Calculated properties

Compound & Symmetry & Case & Functional & Remark & Result & lab value \\
\hline
(110) surface of tungsten carrying 3.5 Cl per nm² on the terrace & - & etch step *WCl3 + *Cl → WCl4(g) (the W is an adatom, and takes Cl from the terrace), 1.13 nm² slab cell & r2SCAN+rVV10 & - & tungsten-chlorine distance in the transition-state geometry, for the bond that forms 2.83 Å; W–Cl separation at the saddle point (shortest of 3 bonds broken in the reaction) 2.61 Å; W–Cl separation at the saddle point (longest of 3 bonds broken in the reaction) 4.52 Å; lower limit of the imaginary vibrational frequency at the transition state 94 cm^-1 & - \\
reduced-density amorphous InGaZnO$_4$ (ρ = 5.53 g cm⁻³) & - & O atom (neighbours Ga at 1.82 Å (which has 4 O), Zn at 1.98 Å (5 O), In at 2.14 Å (4 O); 2.4 Å from the defect) at an O vacancy (charge 0; the missing O was bonded to 1 In and 2 Ga; nearest metals Ga at 1.6 Å, In at 1.7 Å, Ga at 2.5 Å, Zn at 3.0 Å and Ga at 3.5 Å) & LAK on r2SCAN geometries & such values missed their lab check; a learned potential made the glass & ¹⁷O NMR quadrupolar coupling parameter C_Q 4.88 MHz; quadrupolar asymmetry parameter η$_Q$ 0.37 & - \\
gaseous MoSCl⁺ & - & triplet, cation of: chlorosulfidomolybdenum & ωB97X-D3(BJ) & - & harmonic normal-mode frequency no. 1 of 3 counted from the lowest 141 cm^-1; harmonic normal-mode frequency no. 2 of 3 counted from the lowest 473 cm^-1; harmonic normal-mode frequency no. 3 of 3 counted from the lowest 642 cm^-1 & - \\
Ti-doped monoclinic ZrO$_2$ (P21/c) with 6.25% of cation sites substituted & - & coherent with the (111) plane of the polar phase at +1% biaxial strain, in its own most stable orientation, one SQS supercell (Zr$_{30}$Ti$_2$O$_{64}$) & r2SCAN+rVV10 & - & effective coordination number (ECN) of Ti 6.1; average bond distance of Ti to its bonded neighbors 2.022 Å; effective coordination number (ECN) of Zr 6.7; average bond distance of Zr to its bonded neighbors 2.133 Å; effective coordination number (ECN) of O 3.3; average bond distance of O to its bonded neighbors 2.121 Å & - \\
pristine ruthenium (0001) substrate & - & C atom (bonded to 3 H and N) of intact adsorbed MeNH2, surface coverage 0.99 nm⁻² & PBEsol ΔSCF on r2SCAN+rVV10 geometries & its lab check passed, but had no case like this & Fermi-referenced C 1s XPS binding energy calibrated to a single measured peak 285.55 eV & - \\
bare Co(0001) & - & reaction Ru(EtCp)2 → Ru(EtCp)* + EtCp* (Ru(EtCp)2 = bis(ethylcyclopentadienyl)ruthenium) at a full inhibitor layer of acetylacetone (enol) (bound by Hacac → C5H7O2* + ½ H2; 2.7 per nm²), 1.47 nm² cell, gas at 10 Pa & transition-state theory on optB88-vdW//r2SCAN+rVV10 & not checked against measurements; from a constrained structure, not a true saddle; with estimated vibrations & log10[k(250 °C)/s⁻¹] for the adsorbed precursor state reacting -34.0 & - \\
(010)-oriented Pt1 Si1 surface & Pnma, no. 62 & axes: 5.7 × 3.6 × 6.0 Å & r2SCAN+rVV10//rev-vdW-DF2 & not checked against measurements & vacuum work function 5.05 eV & Pt1 Si1 (Pnma): work function = 4.97 eV \\
amorphous SiO2 with 4.1 Si-CH3 per nm² & - & Hf atom (in a molecule with no bond to the surface; bonded to 4 N) of intact adsorbed Hf(NEtMe)4, coverage 0.69 per nm² & HSE06 ΔSCF on r2SCAN+rVV10 geometries & not checked against measurements; one small patch, and a learned potential made the glass; less sure for a transition metal in a compound & Hf 4f7/2 BE shift (ref. Hf bound to 4 N in gaseous TEMAH) -0.64 eV & - \\
clean (110) surface of molybdenum & - & TiCl4 adsorbed, in-plane cell area 1.12 nm² & RPBE//r2SCAN+rVV10 & not checked against measurements; the adsorbed molecule has a nearly broken bond & molecular E$_{ads}$, negative for exothermic adsorption -1.80 eV & - \\
gas-phase reaction MoO2Br2 + SiH(OSiH3)3 → MoH(O)(OSi(OSiH3)3)Br2 & - & second reactant: a molecular model of a hydride; surface modeled: silica & PBE0-D3(BJ)//ωB97X-D3(BJ) & not checked against measurements & Δ$_r$H(298 K) -91.5 kJ mol⁻¹ & - \\
the gas-phase reaction Mn(C5Me5)2 → Mn(C5Me5) + C5Me5 & - & - & a collision-limit estimate on r2SCAN-D4//PBE0-D3(BJ) & not checked against measurements; the functionals disagree widely & log10 of the upper limit to the high-pressure-limit rate constant (s⁻¹) at 200 °C -11.3; log10 of the upper limit to the high-pressure-limit rate constant (s⁻¹) at 300 °C -5.4; log10 of the upper limit to the high-pressure-limit rate constant (s⁻¹) at 400 °C -1.3 & - \\
tetragonal BaTiO$_3$ & - & La-on-Ba substitution, best-case growth conditions for incorporation, μ_La = -2.74 eV and μ_Ba = -1.7 eV with the elemental standard states as zero & r2SCAN with HSE06 band edges + a hydrogenic model with r2SCAN's band mass & the perfect host is probably unstable at 0 K; not checked against measurements & formation energy (charge 0, Fermi level at VBM) 0.07 eV & - \\
Hf1 O4 Zr1 & Pc, no. 7 & O-site vacancy, O site, 2 Hf + 2 Zr neighbours at a mean 2.19 Å, net moment 1 μB at charge +1 and 0 μB at charge 0, metastable form at charge +1 & HISS & such values missed their lab check & emission FWHM at 0 K for electron capture in charge state +1 0.49 eV & - \\
gas-phase dissociative electron attachment e⁻ + SiMeF3 → SiF3⁻ + CH3 & - & - & ωB97M-V//ωB97X-D3(BJ) & not checked against measurements & 0 K thermochemical limit for the reaction 1.89 eV & - \\
hydroxylated alpha-phase Al$_2$O$_3$ (0001) with 15.3 × 10¹⁴ bridging OH groups per cm² & - & Al atom (in AlClHO; bonded to O and Cl, and to 3 O of the surface) of the adsorbed product of the step O-AlCl2* + H2O → O-AlCl(OH)* + HCl (earlier: AlCl3 monomer binds at O-H and loses Cl as HCl), surface coverage 0.73 nm⁻² & r2SCAN ΔSCF on r2SCAN+rVV10 geometries & not checked against measurements; the product may have lower forms & E$_B$(Al 2p3/2) − E$_B$(Al 2p3/2 of Al bonded to 3 Cl in gas-phase AlCl$_3$) -4.42 eV; initial-state Al 2p3/2 chemical shift referenced to Al bonded to 3 Cl atoms in the free AlCl$_3$ molecule -3.63 eV; final-state contribution to the Al 2p3/2 core-level shift relative to Al bonded to 3 Cl in gas-phase AlCl$_3$ -0.79 eV & - \\
diamond cubic Si & - & Hf interstitial, charge +2, spin 1, about C3v symmetry, nucleus: Hf with 10 Si at 2.52 to 2.85 Å, part of the defect and with the most spin & DD-PBE0 on HSE06 geometries & the ground state is unsure & spin density integrated over the atom's Voronoi cell 0.508 electrons & - \\